Calculated properties

| formula | symmetry | theory | remark | mixing energy relative to SnTe and SnSe in the Fm-3m structure [meV per atom] |
|---|---|---|---|---|
| Sn4TeSe3 | Pm-3m | PET-OMAD-S (machine-learned potential) | doubtful: the cell and its end members may not have kept one structure | 28.63 |